According to r2SCAN+rVV10, KZr3F13 (R-3m) has a density of 3.98 g/cm³, an energy above competing phases of 54 meV/atom and a cohesive energy of 5.74 eV/atom.
According to the RPA on the volume (on r2SCAN's orbitals), Th4Sr2H13 (Pmmm) has a volume by the RPA of 13.07 Å³ per atom.
According to r²SCAN, MgAl2SiO6 (P21/c) has an energy of formation of -3.14 eV/atom.
At the r2SCAN+rVV10 level, BaTeO2(SO4) (P21/c) shows a density of 4.68 g/cm³, an energy above competing phases of 40 meV/atom and a cohesive energy of 4.78 eV/atom.